Simulation summary

HSE06 hybrid DFT run on diamond cubic Si in Fd-3m, Au on Si's site next to interstitial C, charge -2, spin 1/2, about Cs symmetry, nucleus: Si with 4 Si at 2.34 to 2.36 Å, 3.23 Å from the atom with the most spin, mean of 2 alike (remark: the isotropic part lacks core polarization) finished: eigenvalue of A(²⁹Si) closest to zero = -26.5 MHz, middle principal silicon-29 HFC value by magnitude = -27.4 MHz, largest-magnitude principal component of A(²⁹Si) = -37.2 MHz
HSE06 hybrid DFT run on 4H-SiC, H_i–H_i complex, 4H polytype, charge -1, spin 1/2, about C1 symmetry, nucleus: Si with 4 C at 1.89 to 1.90 Å and 1 H at 1.90 Å, 1.9 Å from the atom with the most spin (remark: this charge is never the stable one; the isotropic part lacks core polarization) finished: eigenvalue of A(²⁹Si) closest to zero = -41.1 MHz, middle principal silicon-29 HFC value by magnitude = -43.5 MHz, largest-magnitude principal component of A(²⁹Si) = -44.8 MHz
HSE06 hybrid DFT run on α-quartz SiO2, C_i center, charge +1, spin 1/2, about C1 symmetry, nucleus: Si with 3 O at 1.58 to 1.59 Å and 1 C at 2.00 Å, 2.64 Å from the atom with the most spin (remark: a lower, rearranged state exists; the isotropic part lacks core polarization) finished: eigenvalue of A(²⁹Si) closest to zero = -143 MHz, middle principal silicon-29 HFC value by magnitude = -143 MHz, largest-magnitude principal component of A(²⁹Si) = -189 MHz